Simulation summary

triclinic potassium mercury palladium bromide (KHg2PdBr8) (P-1) by HSE06 → computed minimum direct energy gap 1.59 eV
trigonal rubidium bismuth tin bromide (RbBiSnBr6) (P312) by HSE06 → computed minimum direct energy gap 3.19 eV, computed band gap including spin-orbit coupling 2.33 eV, computed Eg^dir (with SOC) 2.36 eV
HP-bismuth oxide by GW (G0W0 from r²SCAN) → computed minimum direct energy gap 2.82 eV, Z factor at the valence band edge 0.76, Z(CBM) 0.82, computed band gap including spin-orbit coupling 2.70 eV, computed Eg^dir (with SOC) 2.70 eV [experimental value: Bi2O3 (cubic): band gap 2.9 eV (300 K, approximate); Bi2O3 (β, tetragonal, P-421c): band gap 2.58 eV]
monoclinic strontium titanium oxide (Sr2Ti2O5) (C2/m) by HSE06 → computed minimum direct energy gap 0.23 eV